Simulation summary

Si absorbed interstitially just under the Al-terminated Al$_{3}$Ti(110) surface, most stable subsurface site at depths of 2.15 to 5 Å, 1.4 Si per nm² by RPBE on rescaled rev-vdW-DF2 geometries (remark: the same calculation in rev-vdW-DF2 missed its lab check on pure metals; metastable, as a structure with a displaced host atom lies over 1 eV lower; reference state: metastable, as a structure with a displaced host atom lies lower) → energy relative to Si on the surface 1.41 eV